We ran PBEsol on CaCo<sub>4</sub>Sn<sub>6</sub>(001) surface [I-42m] (13.9 Å thick layer) and found that its surface energy per unit area is 1.15 J/m2. We ran HSE06 on the (010) surface of HfSnSe2Te2 [C2/m] (7.7 Å film) (remark: doubtful: this k-mesh is coarse for a metal) and found that its EA is 5.26 eV. When neutral interstitial hydrogen (H<sub>i</sub>) in MgZr<sub>2</sub>Pt<sub>2</sub> [P4/mbm] (30-atom supercell, referenced to the pure elements) is calculated with HSE06 (remark: doubtful: it includes the strain energy of another functional's geometry), the formation enthalpy is -0.48 eV. We ran PBEsol on a (100) thin film of SrPdAuAs<sub>2</sub> (roughly 9 angstroms thick, using the ordered phase's crystallographic axes, outermost gold atoms replaced by cadmium) and found that its electronic density of states near the Fermi level (within about 0.2 eV) is 0.411 states/eV per atom. We ran PBEsol on a (10-10) thin film of CoPd (thickness ≈ 9 Å, indexed as {211} in the underlying cubic cell) and found that its electron work function is 4.86 eV. We ran MACE-MPA-0 (machine-learned potential) on Ba<sub>2</sub>As [Fm-3m] and found that its E<sub>f</sub> is -0.86 eV atom⁻¹. We ran HSE06 on Ir<sub>2</sub>Cu<sub>3</sub>Al<sub>3</sub> [P3m1] and found that its electronic density of states near the Fermi level (within about 0.4 eV) is 0.285 states/eV per atom. We ran LDA on neutral antisite K on the Rb sublattice (site 1 of 2) in Rb2KTlI4 [P2/m] (32-atom simulation cell, with respect to the elemental phases) (remark: doubtful: it includes the strain energy of another functional's geometry) and found that its formation enthalpy is 0.11 eV.